Calculated properties

Formula & System & Method & Remark & Isotropic ²⁵Mg hyperfine coupling a [MHz] & Axial ²⁵Mg hyperfine coupling b (A∥ = a + 2b) [MHz] \\
\hline
rocksalt MgO & substitutional Fe impurity at the Mg site, charge +2, spin 2, about D4h symmetry, nucleus: Mg with 6 O at 2.05 to 2.16 Å, 3.01 Å from the atom with the most spin, mean of 8 alike & hybrid DFT (HSE06) & the isotropic part lacks core polarization & -0.17 & -0.18 \\